Computed values

Calculations on Lu2BaTe4 in No. 12 with HSE06 hybrid DFT yield a calculated band gap of 1.50 eV. With r2SCAN meta-GGA, we obtain for PtSmH5 in No. 26 (remark: 4f levels left out) a calculated band gap of 0.61 eV. With r2SCAN meta-GGA, we obtain for Sc2Mn2O7 in No. 227 a calculated band gap of 2.08 eV. Calculations on PdKBr3 in No. 62 with r²SCAN+rVV10 yield a calculated band gap of 0.00 eV. With DFT (PBE), we obtain for GdEu2O2Cl3 in No. 12 a calculated band gap of 0.08 eV. With r2SCAN meta-GGA, we obtain for AgCsF2 in No. 152 a calculated band gap of 2.27 eV. When Cu2MnSnSe4 (kesterite, I-4) is measured, the band gap is 0.88 eV (direct). Calculations on stannite Cu2MnSnSe4 in I-42m with HSE06 hybrid DFT yield a calculated band gap of 0.98 eV. With QSGW, we obtain for sodium orthoborate (Na3BO3) in No. 189 a calculated band gap of 8.72 eV. With r²SCANh, we obtain for TlZr2O5F in Cm a calculated band gap of 3.05 eV. With r2SCAN meta-GGA, we obtain for SrTeI in No. 129 a calculated band gap of 0.00 eV. With HSE06 hybrid DFT, we obtain for Mo2TiC3 in No. 194 a calculated band gap of 0.00 eV. With r2SCAN meta-GGA, we obtain for RbPb2O4 in P2/m a calculated band gap of 0.00 eV. Experimentally, Ho2S3 (monoclinic, P21/m) has a band gap of 2.58 eV. With HSE06 hybrid DFT, we obtain for holmium(III) sulfide (Ho2S3) in No. 182 (remark: 4f levels left out) a calculated band gap of 2.02 eV. With r2SCAN meta-GGA, we obtain for Ag2MgLa in No. 166 a calculated band gap of 0.00 eV. With r²SCAN+rVV10, we obtain for NaTl2InF6 in Fm-3m a calculated band gap of 4.67 eV. Calculations on yttrium chromate(VI) (Y2Cr3O12) in No. 5 with r²SCAN+U yield a calculated band gap of 2.86 eV.